DFT results

compound & case & functional & remark & log10 of the first-order rate constant for molecular desorption in s⁻¹ at 150 °C \\
\hline
amorphous SiO$_2$ surface with an OH density of 4.1 nm⁻² & bis(ethylcyclopentadienyl)ruthenium adsorbed on a full inhibitor layer of dichlorodimethylsilane (bound by SiMe2Cl2 + H* → SiC2H6Cl* + HCl; 2.8 per nm²), 1.45 nm² surface unit cell & transition-state theory on r2SCAN+rVV10 & not checked against measurements; one patch of a glass that a learned potential made; the slab has a lower form; with estimated vibrations & 12.2 \\